Simulation summary

## clean Ru(0001), tetrakis(dimethylamido)hafnium adsorbed on a full inhibitor layer of CF3C2H4SH (bound by CF3C2H4SH → C3H4SF3* + ½ H2; 5.7 per nm²), less one molecule per cell,, surface cell area 1.57 nm²
r2SCAN+rVV10 results
remark: not checked against measurements; the reference layer relaxed to a lower form
molecular adsorption energy (negative if bound): -0.57 eV

## clean Cu(111), HfCl4 adsorbed on a full inhibitor layer of pinacolborane (bound by HBpin → BC6H12O2* + ½ H2; 2.7 per nm²), less one molecule per cell,, surface cell area 1.48 nm²
optB88-vdW//r2SCAN+rVV10 results
remark: not checked against measurements; the inhibitors move aside, over an unknown barrier
molecular adsorption energy (negative if bound): -1.31 eV

## amorphous TiO2 with 4.1 OH per nm², TiCl4 adsorbed on a full inhibitor layer of (dimethylamino)trimethylsilane (bound by SiMe3(NMe2) + H* → SiC3H9* + C2H7N; 3.4 per nm²), less one molecule per cell,, 1.46 nm² cell
rev-vdW-DF2//r2SCAN+rVV10 results
remark: not checked against measurements; includes a rearrangement of the surface; it binds more strongly between the inhibitors; one patch of a glass that a learned potential made
molecular adsorption energy (negative if bound): -0.68 eV

## bare W(110), HfCl4 adsorbed on a full inhibitor layer of pinacolborane (bound by HBpin → BC6H12O2* + ½ H2; 2.7 per nm²), less one molecule per cell,, 1.48 nm² cell
optB88-vdW//r2SCAN+rVV10 results
remark: not checked against measurements; the inhibitors move aside, over an unknown barrier
molecular adsorption energy (negative if bound): -2.80 eV

## non-crystalline Ta2O5 (OH coverage 4.7 nm⁻²) carrying the Ru(chd)(CO)2* fragment of Ru(chd)(CO)3 → Ru(chd)(CO)2* + CO, H2 adsorbed, surface cell area 1.27 nm²
r2SCAN+rVV10 results
remark: not checked against measurements; one patch of a glass that a learned potential made; the precursor's own reaction is doubtful; the slab has a lower form
molecular adsorption energy (negative if bound): -0.10 eV

## TiN(100) (clean surface), (ethylcyclopentadienyl)(pyrrolyl)ruthenium adsorbed on a full inhibitor layer of acetic acid (bound by AcOH → C2H3O2* + ½ H2; 5.6 per nm²), less one molecule per cell,, surface cell area 1.78 nm²
rev-vdW-DF2//r2SCAN+rVV10 results
remark: not checked against measurements; its electronic state is in doubt
molecular adsorption energy (negative if bound): -1.09 eV

## a-MoO3 surface (4.1 OH nm⁻²) representing the native oxide of molybdenum, tricarbonyl(trimethylenemethane)ruthenium adsorbed on a full inhibitor layer of aniline (bound by aniline + OH* → C6H6N* + H2O; 2.7 per nm²), surface cell area 1.46 nm²
HSE06-D3(BJ)//r2SCAN+rVV10 results
remark: not checked against measurements; one patch of a glass that a learned potential made
molecular adsorption energy (negative if bound): -0.86 eV

## amorphous SiO2 with 4.1 OH per nm², MoCl5 adsorbed on a full inhibitor layer of phenol (bound by phenol + OH* → C6H5O* + H2O; 4.1 per nm²), less one molecule per cell,, 1.45 nm² cell
r2SCAN+rVV10 results
remark: not checked against measurements; one patch of a glass that a learned potential made; the slab has a lower form
molecular adsorption energy (negative if bound): -0.73 eV

## bare Co(0001), MoO2Cl2 adsorbed on a full inhibitor layer of trimethoxy(propyl)silane (bound by Si(nPr)(OMe)3 → SiC6H15O3* + ½ H2; 1.4 per nm²), less one molecule per cell,, 1.47 nm² cell
r2SCAN+rVV10 results
remark: not checked against measurements
molecular adsorption energy (negative if bound): -2.88 eV

## Si(100)-(2×1), with one H on each dimer atom, carrying the product of Si-H* + Mo(NMe2)4 → Si-Mo(NMe2)3* + HNMe2, H2 adsorbed, surface cell area 1.18 nm²
optB88-vdW//r2SCAN+rVV10 results
remark: not checked against measurements; the precursor's own reaction is doubtful
molecular adsorption energy (negative if bound): -0.22 eV

## Mo(110) surface covered by half a monolayer of oxygen on triply coordinated sites in a (2×1) pattern, HfCl4 adsorbed on a full inhibitor layer of aniline (bound by aniline → C6H6N* + ½ H2; 3.9 per nm²), less one molecule per cell,, surface cell area 1.82 nm²
r2SCAN+rVV10 results
remark: not checked against measurements; it binds more strongly between the inhibitors
molecular adsorption energy (negative if bound): -0.67 eV

## hydroxylated m-ZrO2(-111) with 4.5 × 10¹⁴ bridging OH/cm², tricarbonyl(trimethylenemethane)ruthenium adsorbed on a full inhibitor layer of ethanol (bound by EtOH + OH* → C2H5O* + H2O; 4.5 per nm²), surface cell area 1.33 nm²
HSE06-D3(BJ)//r2SCAN+rVV10 results
remark: not checked against measurements
molecular adsorption energy (negative if bound): -0.57 eV